First-principles data

Task: estimate the DD-PBE0 on HSE06 geometries result for a Ni dopant on a Si site in zinc-blende SiC (3C structure, spin-1 center with net charge 0 and roughly Cs symmetry).
Answer: net unpaired spin on all carbon atoms combined 0.75 electrons, net unpaired spin on all nickel atoms combined 1.11 electrons and net unpaired spin on all silicon atoms combined 0.15 electrons

Task: estimate the DD-PBE0 on HSE06 geometries result for the Zr-C pair (Zr<sub>Hf</sub>–C<sub>O</sub>) in HfO<sub>2</sub> (hafnium oxide) [#29] (S = 1/2 center of charge -1 and roughly C1 symmetry, on the O site coordinated by 4 Hf at 2.18 Å on average) (remark: this charge is never the stable one; the electron may be partly the host's own).
Answer: net unpaired spin on all carbon atoms combined 0.66 electrons, net unpaired spin on all hafnium atoms combined 0.07 electrons, net unpaired spin on all oxygen atoms combined 0.20 electrons and net unpaired spin on all zirconium atoms combined 0.07 electrons